Simulation summary

At the PBEsol level, monoclinic Sn₃HfO₈ (space group C2/m) (under biaxial strain of +1.6% in the (001) plane) shows an average electron effective mass of 0.26 m0.
At the PBE+D3(BJ) level, tetragonal ZnSnO₂ (space group P4mm) (remark: doubtful) shows an average electron effective mass of 0.32 m0.